1. WO₂F/t-WSi₂(112) (Si-terminated): rev-vdW-DF2 shortest bond from adsorbate W to surface Si 2.57 Å, shortest bond from adsorbate W to surface W 3.31 Å, shortest bond from adsorbate O to surface Si 1.69 Å, W-F bond length within the adsorbate 1.92 Å, W-O bond length within the adsorbate 1.93 Å